{"compound": "Al1 Fe1 Zr1", "space_group": "Imma", "system": "transition: Curie", "method": "r²SCAN disordered spins", "Curie temperature TC in the mean-field approximation from the spin-disordered state [K]": 1357}